{"compound": "KAgVO3", "space_group": "Cmcm", "method": "PBE+U", "formation energy from the elements [eV atom⁻¹]": -1.8}
{"compound": "CoCu", "space_group": "R3̄m, no. 166", "system": "at 12 GPa", "method": "EAM (force field)", "volume per atom [Å³/atom]": 11}
{"compound": "ordered Sc₀.₆In₀.₄N", "space_group": "R3̄m, no. 166", "system": "+1% uniaxial strain along [0001]", "method": "vdW-DF-C09", "orientationally averaged effective hole mass (harmonic average) [m_0]": 0.414}
{"compound": "Cd3Hg3Be5ZnS12", "space_group": "P31m", "system": "-4.5% biaxial strain in the (0001) plane", "method": "HSE06@PBE", "theoretical Eg (direct) [eV]": 1.317}
{"compound": "Sc₂S₂Se", "space_group": "I4̄m2, no. 119", "system": "at 1.5 GPa", "method": "PW91", "volume per atom [Å³/atom]": 24}
{"compound": "rock-salt SnSb", "space_group": "Fm3̄m, no. 225", "method": "PBEsol", "calculated density [g/cm3]": 7.077, "mean distance to the closest neighbouring atom [angstrom]": 3.044, "lattice parameter a [angstrom]": 6.089, "average Sb-site bond length (6 nearest neighbors) [angstrom]": 3.044, "experiment": "density = 6.94 g/cm³ (B1), a = 6.142 Å (cubic B1)"}
{"compound": "SmCo₄In₂Si₄", "space_group": "I4̄2m, no. 121", "method": "PBE", "formation energy from the elements [eV atom⁻¹]": -0.5}
{"compound": "2H-ZnS", "system": "started as wurtzite", "method": "PET-MAD-S 1.6 (machine-learned potential)", "formation energy from the elements [eV atom⁻¹]": -1.0, "experiment": "ZnS (phase not stated): formation enthalpy = -1.0624 eV/atom (298 K)"}
{"compound": "W2MoN3", "space_group": "P-6m2", "method": "PET-MAD-S 1.6 (machine-learned potential)", "remark": "without LO-TO splitting", "top zone-centre optical mode [cm-1]": 483}
{"compound": "LaSb₅O₁₂", "space_group": "R3̄m, no. 166", "method": "PBE", "remark": "doubtful: it includes the strain energy of another functional's geometry", "formation energy from the elements [eV atom⁻¹]": -1.5}
{"compound": "TiSiC2", "space_group": "P3m1", "system": "+3.6% biaxial strain in the (0001) plane, other dimensions held", "method": "PBE", "mean distance to the closest neighbouring atom [angstrom]": 1.979, "d_min(Si–first shell) [angstrom]": 1.916, "distance from silicon to the furthest atom in its first coordination sphere [angstrom]": 2.009}
{"compound": "ReTiS₂Se₂", "space_group": "P3m1, no. 156", "method": "rev-vdW-DF2", "formation energy from the elements [eV atom⁻¹]": -0.7}
{"compound": "ordered TiSi₀.₅Ge₀.₅", "space_group": "C2/m, no. 12", "method": "r2SCAN", "volume per atom [Å³/atom]": 15}
{"compound": "Hf₂ZrMoN₄", "space_group": "P3m1, no. 156", "method": "PBEsol", "lattice parameter a [angstrom]": 3.043, "lattice parameter c [angstrom]": 11.36, "calculated density [g/cm3]": 10.94, "mean distance to the closest neighbouring atom [angstrom]": 2.236}
{"compound": "CoNiF₄", "space_group": "P2₁/c, no. 14", "system": "-2.25% uniaxial strain along [010]", "method": "SevenNet-l3i5 (machine-learned potential)", "volume per atom [Å³/atom]": 12}
{"compound": "HfTiSi2O8", "space_group": "I-4m2", "system": "-2.4% biaxial strain in the (001) plane", "method": "PBE", "theoretical band gap [eV]": 2.7}
{"compound": "IrCo₂", "space_group": "P3̄m1, no. 164", "system": "at 5 GPa", "method": "PBEsol", "remark": "not the ground state", "lattice parameter a [angstrom]": 2.582, "lattice parameter c [angstrom]": 6.090, "calculated density [g/cm3]": 14.65, "mean distance to the closest neighbouring atom [angstrom]": 2.458, "d_min(Ir–first shell) [angstrom]": 2.581, "distance from iridium to the furthest atom in its first coordination sphere [angstrom]": 2.582}
{"compound": "Sc₃C₂Cl", "space_group": "P3̄m1, no. 164", "method": "r2SCAN", "volume per atom [Å³/atom]": 15}
{"compound": "PbAl₂SnO₆", "space_group": "P4/mmm, no. 123", "method": "r2SCAN", "volume per atom [Å³/atom]": 10}
{"compound": "Mg2CdZnO4", "space_group": "P3m1", "method": "PBE", "remark": "doubtful", "orientationally averaged electronic relative permittivity εr,∞": 4.358, "static refractive index n(0) averaged over directions": 2.088}
{"compound": "ordered Cd₀.₅Zn₀.₅S₀.₅Se₀.₅", "space_group": "R3m, no. 160", "method": "RPBE", "isotropic shear modulus μ (Hill approximation) [GPa]": 17.85, "Hill-averaged Young's modulus [GPa]": 47.95, "elastic modulus C11 [GPa]": 82.29, "elastic modulus C12 [GPa]": 38.75, "elastic modulus C13 [GPa]": 32.27}
{"compound": "anhydrite (CaSO4)", "space_group": "Cmcm", "system": "-1.6% biaxial strain in the (001) plane", "method": "PBEsol", "distance from calcium to the furthest atom in its first coordination sphere [angstrom]": 2.478, "strain perpendicular to the (001) plane [%]": 0.515}
{"compound": "HfZr2N3", "space_group": "Cmcm", "method": "r2SCAN", "theoretical band gap [eV]": 0.0}
{"compound": "Ga₂NP", "space_group": "P4̄m2, no. 115", "method": "PBEsol", "me* [m_0]": 0.08}
{"compound": "Al₃P₂As", "space_group": "P3m1, no. 156", "system": "+0.75% biaxial strain in the (10-10) plane", "method": "PBEsol", "volume per atom [Å³/atom]": 21}
{"compound": "Sc5InN6", "space_group": "C2/m", "method": "MACE-MPA-0+D3(BJ) (machine-learned potential)", "isotropic shear modulus μ (Hill approximation) [GPa]": 152.4, "Hill-averaged Young's modulus [GPa]": 367.0}
{"compound": "MnNiP", "space_group": "P6̄2m, no. 189", "system": "-0.8% biaxial strain in the (11-20) plane", "method": "PBEsol", "volume per atom [Å³/atom]": 11}
{"compound": "TiO₂", "space_group": "P3₁21, no. 152", "system": "+1% uniaxial strain along [0001]", "method": "WC", "remark": "doubtful", "orientationally averaged effective hole mass (harmonic average) [m_0]": 1.637, "experiment": "unstrained TiO2 (anatase, I41/amd): hole mass = 0.8 m_e (298 K)"}
{"compound": "ZrWO₅", "space_group": "I4mm, no. 107", "system": "at 1.5 GPa", "method": "PBE", "volume per atom [Å³/atom]": 19}
{"compound": "wurtzite SiGe", "space_group": "P63mc", "system": "+2.4% biaxial strain in the (11-20) plane", "method": "GFN1-xTB (tight binding)", "lowest optical-branch frequency at the BZ center (negative for an imaginary mode) [cm-1]": 66.71}
{"compound": "BaSrZr2O6", "space_group": "Amm2", "system": "+1% biaxial strain in the (001) plane", "method": "SevenNet-0 (machine-learned potential)", "total energy per atom referenced to zero strain [meV atom⁻¹]": 2.630, "average in-plane stress (tensile positive) [GPa]": 2.748}
{"compound": "MoCo₂Al", "space_group": "Fm3̄m, no. 225", "method": "PBE", "DOS within ~0.2 eV of EF [states/eV per atom]": 0.855, "mean carrier speed at the Fermi energy [10⁵ m/s]": 2.491, "DOS spin polarization near EF [%]": 31.34, "largest local magnetic moment (spin contribution) [Bohr magnetons]": 1.149}